Compound  Space group  Functional  Result
Cu2Al2TeSeS2  P1  PET-MAD-S 1.6 (machine-learned potential)  ΔE<sub>f</sub> -0.76 eV atom⁻¹
orthorhombic Al2BiSbO8  Immm  SevenNet-l3i5 (machine-learned potential)  bulk modulus K 178 GPa